| crystal | functional | remark | singlet–triplet splitting E(S) − E(T) [kJ mol⁻¹] |
|---|---|---|---|
| gaseous Mo(N(CH3)2)I3 | ωB97M-V//ωB97X-D3(BJ) | the singlet is spin-contaminated, so the true gap may be twice this | 31.2 |